Simulation summary

InGaSSe in P-6m2 by HSE06@PBE => calculated band gap 1.29 eV
vanadium(III) oxychloride (VOCl) in Pmmn by HSE06 => calculated band gap 2.41 eV [observed: band gap 2.0 eV (bulk)]